Computed values

At the WC level, cubic GaNb$_4$Se$_8$ (F-43m) shows a D(E) averaged from about 0.4 eV below to about 0.4 eV above E$_F$ of 0.491 states/eV per atom.
At the PBE+D3(BJ) level, Bi substituting for S (next to 3 Mo) in MoHfS4 (P-6m2) (2.78% Bi) shows a D(E) averaged from about 0.4 eV below to about 0.4 eV above E$_F$ of 0.262 states/eV per atom.
At the DFT (LDA) level, Cr replacing vanadium in rutile VO$_2$ (1/8 substitution) shows a D(E) averaged from about 0.4 eV below to about 0.4 eV above E$_F$ of 0.648 states/eV per atom, a spin polarization near the Fermi level of -9.32 %, a total magnetic moment per cell of 1.222 Bohr magnetons and a maximum atom-resolved spin moment of 1.789 Bohr magnetons.
According to DFT-PBE, Pd2TeSe3 (Pc) has a D(E) averaged from about 0.4 eV below to about 0.4 eV above E$_F$ of 0.588 states/eV per atom.
At the PW91 level, a neutral vacancy on the P sublattice (next to 1 Al and 3 B) in rhombohedral InAlB$_2$P$_4$ (R3m) (32 atoms per supercell) shows a D(E) averaged from about 0.4 eV below to about 0.4 eV above E$_F$ of 0.133 states/eV per atom.
According to DFT-PBE, a neutral H interstitial in TiP-type ZrAs (P6$_3$/mmc) (32 atoms per supercell) has a D(E) averaged from about 0.4 eV below to about 0.4 eV above E$_F$ of 0.377 states/eV per atom.
At the DFT-PBEsol level, a neutral vacancy on the Hf sublattice in trigonal HfMoCN (P3m1) (36 atoms per supercell) shows a D(E) averaged from about 0.4 eV below to about 0.4 eV above E$_F$ of 0.327 states/eV per atom.
According to DFT-PBE, a neutral Fe vacancy in Fe2Ni (I4/mmm) (27-atom cell) has a D(E) averaged from about 0.4 eV below to about 0.4 eV above E$_F$ of 0.912 states/eV per atom, a spin polarization near the Fermi level of -36.25 %, a total magnetic moment per cell of 49.44 Bohr magnetons and a maximum atom-resolved spin moment of 2.758 Bohr magnetons.
According to PW91, Pb replacing Ti (site 1 of 2) in monoclinic ZrTi$_3$N$_4$ (C2/m) (x_Pb = 16.7%) has a D(E) averaged from about 0.4 eV below to about 0.4 eV above E$_F$ of 0.349 states/eV per atom.
According to DFT-PBEsol, RuCuAl4 (P4/mmm) has a D(E) averaged from about 0.4 eV below to about 0.4 eV above E$_F$ of 0.480 states/eV per atom.
At the r²SCAN+rVV10 level, As replacing Si in A15 V$_3$Si (x_As = 25%) (remark: doubtful) shows a D(E) averaged from about 0.4 eV below to about 0.4 eV above E$_F$ of 0.977 states/eV per atom.
At the DFT-r2SCAN level, monoclinic Hf$_3$Ta$_9$In$_{10}$ (C2/m) shows a D(E) averaged from about 0.4 eV below to about 0.4 eV above E$_F$ of 0.578 states/eV per atom.
At the DFT-PBE level, Ti (Fm-3m) shows a D(E) averaged from about 0.4 eV below to about 0.4 eV above E$_F$ of 1.620 states/eV per atom.
According to DFT-PBE, a neutral vacancy on the Si sublattice in hexagonal NbSiC$_2$ (P6$_3$mc) (32 atoms per supercell) has a D(E) averaged from about 0.4 eV below to about 0.4 eV above E$_F$ of 0.376 states/eV per atom.
At the DFT-r2SCAN level, a neutral Ti-on-Hf antisite in HfZr2TiN4 (P2/m) (32-atom cell) shows a D(E) averaged from about 0.4 eV below to about 0.4 eV above E$_F$ of 0.374 states/eV per atom.
According to DFT-PBEsol, tetragonal MgAg$_3$ (I4/mmm) has a D(E) averaged from about 0.4 eV below to about 0.4 eV above E$_F$ of 0.285 states/eV per atom.
At the DFT-PBEsol level, tetragonal FeNi$_2$Pt (P4/mmm) shows a D(E) averaged from about 0.4 eV below to about 0.4 eV above E$_F$ of 0.895 states/eV per atom, a spin polarization near the Fermi level of -54.82 %, a maximum atom-resolved spin moment of 3.035 Bohr magnetons and a ΔE$_{mix}$ vs. Pm-3m FeNi$_3$ and Pm-3m FePt$_3$ of -40.86 meV per atom.
According to DFT-r2SCAN, pyrite-type CoSe$_2$ has a D(E) averaged from about 0.4 eV below to about 0.4 eV above E$_F$ of 0.318 states/eV per atom, a spin polarization near the Fermi level of 82.78 % and a maximum atom-resolved spin moment of 1.049 Bohr magnetons.
At the DFT-r2SCAN level, Ga replacing Sn in trigonal SnGe$_4$C (P3m1) (1/4 substitution) shows a D(E) averaged from about 0.4 eV below to about 0.4 eV above E$_F$ of 0.145 states/eV per atom.
At the AM05 level, orthorhombic Si$_{11}$PC$_4$ (Imm2) shows a D(E) averaged from about 0.4 eV below to about 0.4 eV above E$_F$ of 0.160 states/eV per atom.
At the DFT-PBE level, trigonal Ti$_3$CN$_2$ (P-3m1) shows a D(E) averaged from about 0.4 eV below to about 0.4 eV above E$_F$ of 0.371 states/eV per atom.
According to DFT-PBEsol, a neutral vacancy on the Ta sublattice in hexagonal TaNbN$_2$ (P-6m2) (36 atoms per supercell) has a D(E) averaged from about 0.4 eV below to about 0.4 eV above E$_F$ of 0.192 states/eV per atom.
At the AM05 level, rhombohedral Y$_2$Zn$_{17}$ (R-3m) shows a D(E) averaged from about 0.4 eV below to about 0.4 eV above E$_F$ of 0.224 states/eV per atom.
At the r²SCAN+D3(BJ)+SOC level, tetragonal Zr$_2$Rh (I4/mcm) shows a D(E) averaged from about 0.4 eV below to about 0.4 eV above E$_F$ of 1.183 states/eV per atom.
At the revPBE level, MoSiC2 (P3m1) shows a D(E) averaged from about 0.4 eV below to about 0.4 eV above E$_F$ of 0.409 states/eV per atom.
According to DFT-PBE, a neutral vacancy on the Al sublattice (site 1 of 4) in monoclinic WPt$_6$Al$_6$ (Cm) (26 atoms per supercell) has a D(E) averaged from about 0.4 eV below to about 0.4 eV above E$_F$ of 0.413 states/eV per atom.
According to DFT-PBEsol, rhombohedral BaAg$_4$Sb$_2$ (R-3m) has a D(E) averaged from about 0.4 eV below to about 0.4 eV above E$_F$ of 0.195 states/eV per atom.
According to PW91, Zn substituting for Al in Li3Al2 (R-3m) (12.5% Zn) has a D(E) averaged from about 0.4 eV below to about 0.4 eV above E$_F$ of 0.227 states/eV per atom.
According to DFT-PBEsol, W2CSi (P63/mmc) has a D(E) averaged from about 0.4 eV below to about 0.4 eV above E$_F$ of 0.533 states/eV per atom.
According to r²SCAN+D3(BJ), rhombohedral MoRe$_3$S$_4$Te$_4$ (R3m) (remark: doubtful) has a D(E) averaged from about 0.4 eV below to about 0.4 eV above E$_F$ of 0.252 states/eV per atom.
According to rVV10, a neutral O interstitial in hexagonal HfMoN$_2$ (P-6m2) (36 atoms per supercell) has a D(E) averaged from about 0.4 eV below to about 0.4 eV above E$_F$ of 0.452 states/eV per atom.
According to DFT-PBE, Ca substituting for Sr in SrPtGe3 (I4mm) (11.1% Ca) has a D(E) averaged from about 0.4 eV below to about 0.4 eV above E$_F$ of 0.339 states/eV per atom.